First-principles data

Within r2SCAN meta-GGA, the K-Co-In compound KCo2In9 (P6/mmm) (+3% biaxial strain in the (10-10) plane) is found to have a DOS within ~0.4 eV of E_F of 0.365 states/eV per atom, a strain energy E_s of 12.33 meV atom⁻¹ and an average in-plane normal stress (+ tensile, − compressive) of 2.633 GPa.